DFT results

Within optB86b-vdW on r2SCAN geometries, Ni impurity in trigonal Nb2N [P-31m, #162] (chemical potentials bounded by the elemental phases or spontaneous vacancy formation, competing compounds not considered) (remark: the same calculation in r2SCAN missed its lab check) is found to have an equilibrium activation energy for diffusion by the Nb vacancy mechanism, relative to its most stable site (Nb-rich limit) of 5.62 eV and an activation energy for Nb-vacancy-mediated diffusion at equilibrium under N-rich conditions, referenced to the most stable site of 4.01 eV.
Ru impurity in tetragonal Nb4N3 [I4/mmm, #139] (chemical potentials bounded by the elemental phases or spontaneous vacancy formation, competing compounds not considered) was studied in PBEsol on r2SCAN geometries (remark: the same calculation in r2SCAN missed its lab check), where its equilibrium activation energy for diffusion by the Nb vacancy mechanism, relative to its most stable site (Nb-rich limit) equals 5.30 eV and its activation energy for Nb-vacancy-mediated diffusion at equilibrium under N-rich conditions, referenced to the most stable site equals 3.26 eV.